DFT results

1. glassy Ga2O3, Ga atom (bonded to 4 O at 1.81 to 1.93 Å), defect-free, melt-quenched sample 5: LAK on r2SCAN geometries (remark: such values missed their lab check; a learned potential made the glass) ⁷¹Ga quadrupole coupling C_Q (eQV_zz/h) 31.0 MHz